First-principles data

tetragonal MgLaRhSi$_{2}$ (I$\bar{4}$m2, tetragonal), Sb-for-Si substitution (SbSi), 1 out of 10
functional: optB86b-vdW
electronic DOS in a window of about ±0.4 eV centered on the Fermi energy: 0.449 states/eV per atom

UAu2Al2 (Cmme)
functional: HSE06
remark: not the ground state
electronic DOS in a window of about ±0.4 eV centered on the Fermi energy: 0.496 states/eV per atom
near-E$_{F}$ spin polarization: 17.81 %
maximum local spin moment: 2.730 μB

orthorhombic TiHfCN (Pmm2, orthorhombic), Sn-for-Ti substitution (SnTi) (next to 2 C and 4 N), 1 out of 8
functional: HSEsol
electronic DOS in a window of about ±0.4 eV centered on the Fermi energy: 0.201 states/eV per atom

rhombohedral Pb$_{2}$AsI (R3m, rhombohedral), neutral interstitial H (H$_\text{i}$), cell size N$_{atoms}$ = 28
functional: r2SCAN+SOC
electronic DOS in a window of about ±0.4 eV centered on the Fermi energy: 0.183 states/eV per atom

orthorhombic V$_{2}$WSi$_{6}$ (C222, orthorhombic), neutral W on the vanadium site (W$_\text{V}$), cell size N$_{atoms}$ = 36
functional: rev-vdW-DF2
electronic DOS in a window of about ±0.4 eV centered on the Fermi energy: 0.378 states/eV per atom

La3TiAlS7 (P63)
functional: HSE06
electronic DOS in a window of about ±0.4 eV centered on the Fermi energy: 0.043 states/eV per atom
near-E$_{F}$ spin polarization: 99.84 %
maximum local spin moment: 1.414 μB

Sr2Rh3Zn (R-3m), neutral Rh vacancy, 24-atom cell
functional: r²SCAN
electronic DOS in a window of about ±0.4 eV centered on the Fermi energy: 0.725 states/eV per atom

Y3Cu3Al2In (Amm2)
functional: mBEEF
electronic DOS in a window of about ±0.4 eV centered on the Fermi energy: 0.490 states/eV per atom

hexagonal YRuP (P$\bar{6}$2m, hexagonal), Ni-for-Ru substitution (NiRu), 1 out of 9
functional: HSE06
electronic DOS in a window of about ±0.4 eV centered on the Fermi energy: 0.223 states/eV per atom

cubic CuZnBi (F$\bar{4}$3m, cubic), neutral Zn on the Bi site (ZnBi), cell size N$_{atoms}$ = 24
functional: r²SCAN
electronic DOS in a window of about ±0.4 eV centered on the Fermi energy: 0.326 states/eV per atom

α-Ti$_{3}$C$_{2}$Si
functional: GGA-PBEsol
electronic DOS in a window of about ±0.4 eV centered on the Fermi energy: 0.300 states/eV per atom

rhombohedral PtPd$_{3}$Bi$_{8}$ (R$\bar{3}$, rhombohedral), neutral Bi on the Pd site (BiPd), cell size N$_{atoms}$ = 24
functional: GGA-PBEsol
electronic DOS in a window of about ±0.4 eV centered on the Fermi energy: 0.471 states/eV per atom

hexagonal Zr$_{5}$AlSb$_{3}$ (P6$_{3}$/mcm, hexagonal), Hg-for-Al substitution (HgAl), 1 out of 4
functional: r2SCAN+SOC
electronic DOS in a window of about ±0.4 eV centered on the Fermi energy: 0.457 states/eV per atom

TiCoAgAl (P4mm), neutral Ag vacancy, 32-atom cell
functional: r2SCAN+rVV10
electronic DOS in a window of about ±0.4 eV centered on the Fermi energy: 0.622 states/eV per atom
near-E$_{F}$ spin polarization: 38.60 %
M$_{tot}$ per cell: 8.257 μB
maximum local spin moment: 1.056 μB

trigonal ScTi$_{15}$In$_{4}$C$_{8}$P$_{4}$ (P3m1, trigonal)
functional: GGA-PBEsol
electronic DOS in a window of about ±0.4 eV centered on the Fermi energy: 0.517 states/eV per atom

monoclinic Ta$_{2}$W$_{2}$SSe$_{7}$ (Pm, monoclinic), neutral vacant Se site (VSe) (site 7 of 7), cell size N$_{atoms}$ = 24
functional: r2SCAN+rVV10
electronic DOS in a window of about ±0.4 eV centered on the Fermi energy: 0.431 states/eV per atom

Ag3ZnAl6 (P-3m1), neutral Al vacancy (site 1 of 3), 40-atom cell
functional: GGA-PBEsol
electronic DOS in a window of about ±0.4 eV centered on the Fermi energy: 0.356 states/eV per atom

trigonal Ti$_{2}$V$_{5}$W$_{5}$ (P3m1, trigonal)
functional: rSCAN
electronic DOS in a window of about ±0.4 eV centered on the Fermi energy: 1.158 states/eV per atom

cubic CaYIr$_{4}$ (F$\bar{4}$3m, cubic)
functional: GGA-PBEsol
electronic DOS in a window of about ±0.4 eV centered on the Fermi energy: 0.796 states/eV per atom

hexagonal Mg$_{6}$ZnIn$_{2}$ (P$\bar{6}$2m, hexagonal), Al-for-Mg substitution (AlMg) (12-fold site), 1 out of 18
functional: rev-vdW-DF2
electronic DOS in a window of about ±0.4 eV centered on the Fermi energy: 0.361 states/eV per atom

orthorhombic Y$_{4}$CuSn$_{8}$ (Pmm2, orthorhombic), Sc-for-Y substitution (ScY) (site 3 of 4), 1 out of 8
functional: r2SCAN+D3(BJ)
electronic DOS in a window of about ±0.4 eV centered on the Fermi energy: 0.345 states/eV per atom

tetragonal NbCrPt$_{6}$ (P4/mmm, tetragonal), Mo-for-Cr substitution (MoCr), 1 out of 4
functional: r²SCAN
electronic DOS in a window of about ±0.4 eV centered on the Fermi energy: 0.673 states/eV per atom
near-E$_{F}$ spin polarization: 47.79 %
M$_{tot}$ per cell: 13.51 μB
maximum local spin moment: 3.736 μB

hexagonal ScRh$_{6}$As$_{4}$ (P$\bar{6}$m2, hexagonal)
functional: HSE06
electronic DOS in a window of about ±0.4 eV centered on the Fermi energy: 0.400 states/eV per atom

tetragonal Ru$_{4}$Zn$_{2}$GaGe (P4/mmm, tetragonal), Al-for-Ge substitution (AlGe), 1 out of 4
functional: r²SCAN
electronic DOS in a window of about ±0.4 eV centered on the Fermi energy: 0.991 states/eV per atom

Mo3Rh5 (Amm2), neutral Rh vacancy (site 2 of 3), 32-atom cell
functional: HISS
electronic DOS in a window of about ±0.4 eV centered on the Fermi energy: 0.551 states/eV per atom

tetragonal SrMg$_{6}$Sn$_{2}$ (P4/mmm, tetragonal), neutral vacant Mg site (VMg) (site 3 of 3), cell size N$_{atoms}$ = 36
functional: r2SCAN+SOC
electronic DOS in a window of about ±0.4 eV centered on the Fermi energy: 0.315 states/eV per atom

cubic Mn$_{2}$CoSn (F$\bar{4}$3m, cubic), Zn-for-Mn substitution (ZnMn) (next to 4 Co and 4 Mn), 1 out of 16
functional: HSE06
electronic DOS in a window of about ±0.4 eV centered on the Fermi energy: 0.167 states/eV per atom
near-E$_{F}$ spin polarization: 51.28 %
M$_{tot}$ per cell: 67.01 μB
maximum local spin moment: 3.928 μB

SrZrPd2 (P4/mmm)
functional: r²SCAN
electronic DOS in a window of about ±0.4 eV centered on the Fermi energy: 0.573 states/eV per atom

monoclinic Nb$_{2}$IrSi$_{2}$ (C2/m, monoclinic), Bi-for-Si substitution (BiSi) (next to 1 Ir, 7 Nb and 1 Si), 1 out of 12
functional: SCAN+rVV10
electronic DOS in a window of about ±0.4 eV centered on the Fermi energy: 0.463 states/eV per atom

Ag2GaAl6 (C2/m), neutral N interstitial, 27-atom cell
functional: LDA
electronic DOS in a window of about ±0.4 eV centered on the Fermi energy: 0.369 states/eV per atom

Y2Ga2Se (R-3m)
functional: r²SCAN
electronic DOS in a window of about ±0.4 eV centered on the Fermi energy: 0.216 states/eV per atom

tetragonal Pd$_{9}$CuZn$_{2}$ (P4/mmm, tetragonal), Ga-for-Zn substitution (GaZn), 1 out of 8
functional: r2SCAN-L
electronic DOS in a window of about ±0.4 eV centered on the Fermi energy: 0.839 states/eV per atom